First-principles data

rev-vdW-DF2 on r²SCAN+rVV10 geometries predicts that the reaction Si-O + H2 → Si-H + H-O of one molecule with one Si-O bond in amorphous phase of MgSiO3 (for cleavage of an individual 1.65 Å Si–O bond chosen for a low-lying transition state, target Si bearing 4 O, departing O shared by 1 Si and 2 Mg at 93° and 113° to that bond) (remark: not checked against measurements; a learned potential made the glass; the search is unsure in glasses with a metal) has a reactant complex energy with respect to the isolated molecule and the empty glass of 0.17 eV.
RPBE//rev-vdW-DF2 predicts that the reaction Ru(acac)2(CO)2* → Ru(acac)(CO)2* + acac* on Al-terminated RuAl(100) precovered with 1.9 CH3CH(CH2)CH3 per nm² (1.61 nm² cell, acac: acetylacetonate) (remark: the clean surface was searched harder than the layer; the top lies below the separated reactants or products) has a transition-state energy relative to that on the clean surface, both referenced to the gas phase of 0.24 eV.